formula  symmetry  system  functional  remark  result
NbMoCN  P3m1  +1% uniaxial strain along [1-100]  SevenNet-l3i5 (machine-learned potential)  -  volume 11.1 Å³ per atom
SrSnO2  Cmc21  -  rVV10  doubtful  lattice constant c 10.63 Å
MoW₃Se₆Te₂  -  sheet, -1% in-plane uniaxial strain perpendicular to the shortest lattice vector  GGA-PBEsol  -  energy relative to the unstrained cell 1.329 meV/atom; uniaxial stress, positive in tension -1.188 N/m
LiAgGeS₃  P2₁, #4  ε_biax = +1% in the (001) plane  GGA-PBE  -  volume 22.1 Å³ per atom
Ti3SnS8  P-4m2  -  PET-OMat-S (machine-learned potential)  -  formation energy -0.76 eV per atom
TiNb₃Li₄  Im3̄m, #229  ε_biax = -3% in the (111) plane  r2SCAN meta-GGA  without LO-TO splitting  highest zone-center phonon 505 cm⁻¹
In₃Ga₂As₅  I4̄m2, #119  -1.5% biaxial (100) strain at constant perpendicular cell length  GFN1-xTB (tight binding)  -  energy relative to the unstrained cell 4.869 meV/atom; mean in-plane stress, positive in tension -2.087 GPa
Cd₃S₂Se  P3m1, #156  P = 3 GPa  GGA-PBEsol  -  bulk modulus 72 GPa
NaLaZr₂O₆  Pmm2, #25  -  GGA-PBE  -  longest distance from La to its first shell of neighbours 2.771 Å
Li₄NCl  R3̄m, #166  ε_biax = -2% in the (0001) plane  GGA-PBE  doubtful  hole mass (harmonic mean over directions) 0.985 m_e
Na₂LiCrF₇  Ima2, #46  -  r2SCAN meta-GGA  -  largest spin moment on one atom 1.980 μB
Ti2CN  R-3m  -  SCAN  doubtful: it includes the strain energy of another functional's geometry  formation energy -1.55 eV per atom
CdHgSe₂  P4̄m2, #115  -  GGA-PBE  doubtful  elastic constant C44 19.65 GPa; Poisson's ratio (Hill average) 0.361; longitudinal speed of sound in a polycrystal 3.072 km/s; transverse speed of sound in a polycrystal 1.432 km/s; elastic Debye temperature 153.5 K
GeSi₃O₈  R3m, #160  -  vdW-DF-C09  -  hole mass (harmonic mean over directions) 1.742 m_e
ZnCdW₂O₈  P2, #3  uniaxial [100] strain of -1.6%  mBJ  -  computed smallest direct gap 4.119 eV
GeSn3O8  Pmmm  -  HSE06 hybrid DFT  -  computed band gap 2.51 eV